We ran r2SCAN+rVV10 with HSE06 band edges on the copper aluminum ditelluride (110) [I-42d]/cadmium tin arsenide (110) [I-42d] interface (remark: not checked against measurements) and found that its valence offset (film less substrate) is -0.20 eV and its conduction offset (film less substrate) is 1.72 eV.